Calculated properties

Mo self-diffusion along the coincidence interface of Mo(110) with two sheets of graphene, surface cell ratio 16:22, relative rotation 6.2°, residual graphene strain -0.1% / -2.6% by r²SCAN+rVV10 (remark: the same calculation in r2SCAN missed its lab check; an idealized interface) => vacancy formation energy of Mo 0.71 eV, self-interstitial formation energy E<sub>f</sub>^SIA of Mo 3.23 eV